hexagonal Hf6FeGa2 intermetallic in P-62m; r2SCAN; field gradient Vzz (Fe): 8.38 ×10²¹ V/m²; field gradient's asymmetry (Fe): 0.03; field gradient Vzz (Ga): 9.49 ×10²¹ V/m²; field gradient's asymmetry (Ga): 0.01; quadrupole coupling size (Ga): 39.2 MHz; highest NQR line (Ga): 19.6 MHz
ScGeTe3 in P21/m; r2SCAN+rVV10; field gradient Vzz (Sc): 0.40 ×10²¹ V/m²; field gradient's asymmetry (Sc): 0.64; quadrupole coupling size (Sc): 2.14 MHz; highest NQR line (Sc): 0.439 MHz; field gradient Vzz (Ge): -3.40 ×10²¹ V/m²; field gradient's asymmetry (Ge): 0.49
Sr5(PO4)3Cl in P63/m; r2SCAN; field gradient Vzz (P): 0.53 ×10²¹ V/m²; field gradient's asymmetry (P): 0.11; field gradient Vzz (Cl): 3.06 ×10²¹ V/m²; field gradient's asymmetry (Cl): 0.00; quadrupole coupling size (Cl): 6.05 MHz; highest NQR line (Cl): 3.03 MHz
CuGa2Te3I in Cm; r2SCAN+rVV10; field gradient Vzz (Cu): 1.83 ×10²¹ V/m²; field gradient's asymmetry (Cu): 0.27; quadrupole coupling size (Cu): 9.75 MHz; highest NQR line (Cu): 4.94 MHz; field gradient Vzz (I): 51.5 ×10²¹ V/m²; field gradient's asymmetry (I): 0.69